First-principles data

Calculations on substitutional Hf on the Al site in theta-aluminium oxide (charge 0, spin 1/2, on the Al site with 6 O at a mean 1.93 Å, about Cs symmetry, nucleus: Al with 6 O at 1.84 to 2.00 Å, 4.39 Å from the atom with the most spin) with r2SCAN on HSE06 geometries (remark: the sign means little, as η is near 1) yield a ²⁷Al quadrupolar coupling constant of 4.14 MHz.
Calculations on O on N's site next to Zr on Al's site in wurtzite AlN [P63mc] (charge 0, spin 1, about Cs symmetry, nucleus: Al with 4 N at 1.85 to 1.90 Å, 3.33 Å from the atom with the most spin) with HSE06 (remark: the ground state is unsure) yield a ²⁷Al quadrupolar coupling constant of -3.21 MHz, an EFG asymmetry parameter η of 0.21, a spin-up minus spin-down electron count in the atom's Voronoi cell of 0.011 electrons, a s-projected spin magnetization within the atom's PAW sphere of 0.001 electrons, a Np↑ − Np↓ in the atom's PAW sphere of 0.003 electrons and a d-orbital spin population in the atom's PAW sphere of 0.002 electrons.